DFT results

With r2SCAN shifted to the HSE06 gap, we obtain for Mn2MgS4 in P2/m, monoclinic a theoretical onset–gap separation (E_onset − E_gap) of 0.33 eV, a direct optical absorption onset E_onset at 10 μm⁻¹ of 1.65 eV, an optical absorption coefficient for vertical transitions at a wavelength of 589 nm of 34 per μm and a theoretical maximum power conversion efficiency of a 0.5 μm thick solar cell from direct absorption of 23.1 %.

Calculations on AlK3P2 in P-1, triclinic with r2SCAN+rVV10 yield an elastic modulus c45 of 0.1 GPa, an elastic modulus c46 of -1.3 GPa and an elastic modulus c56 of 2.7 GPa.